1. hcp hafnium metal in P63/mmc, (10-10) surface plane, 16.6 Å thick film: DFT-PBEsol (remark: doubtful: it includes the strain energy of another functional's geometry) specific surface energy 2.0 J m⁻²
2. InGa2Al2As5 in R3m, (11-20) surface, 8.2 Å film: DFT (r2SCAN) EA 4.0 eV